Compound, Space group, Functional, Elastic stiffness constant C46 [GPa]
Bi5Rh2O12, "C2/m, monoclinic", r²SCAN, -0.3